| compound | space group | system | method | remark | result |
|---|---|---|---|---|---|
| AuP<sub>8</sub>Pd<sub>3</sub> | R-3, #148 | neutral B<sub>i</sub>, 24-atom simulation cell | BEEF-vdW | - | density of states within about 0.4 eV of the Fermi energy 0.356 states/eV per atom |
| HfNb<sub>5</sub>Ta<sub>4</sub> | P4/mmm, #123 | - | PBEsol | - | calculated VBM–CBM gap 0.00 eV |
| Au<sub>2</sub>Bi<sub>4</sub>Rh | C2/m, #12 | neutral Rh<sub>Au</sub> (next to 2 Au and 6 Bi), 28-atom simulation cell | HSE06 | - | density of states within about 0.4 eV of the Fermi energy 0.395 states/eV per atom |
| BaNb<sub>2</sub>O<sub>8</sub>Sn | C2/m, #12 | - | r²SCAN+rVV10 | doubtful | electron effective mass 2.10 m_e |
| NaCl-type AmP | - | - | PBEsol | - | net magnetization 3.00 μB/atom |
| GeTaTe<sub>4</sub> | Cmc2<sub>1</sub>, #36 | - | rVV10 | - | density of states within about 0.4 eV of the Fermi energy 0.432 states/eV per atom |
| CuPt<sub>7</sub> | Fm-3m, #225 | - | optB86b-vdW | - | density of states within about 0.4 eV of the Fermi energy 1.192 states/eV per atom |
| Bi<sub>3</sub>Ca<sub>4</sub>O<sub>14</sub>Sb | C2/m, #12 | - | SevenNet-0 (machine-learned potential) | - | Hill shear modulus 58.73 GPa; Young's modulus (Voigt–Reuss–Hill average) 149.7 GPa; max. Γ phonon freq. (computed cell) 739.5 cm^-1; ΔE<sub>mix</sub> vs. Imma Ca<sub>2</sub>Bi<sub>2</sub>O<sub>7</sub> and Imma Ca<sub>2</sub>Sb<sub>2</sub>O<sub>7</sub> 7.757 meV atom⁻¹; Poisson's ratio (Hill) 0.275; longitudinal sound speed in the polycrystalline material 5.636 km s⁻¹ |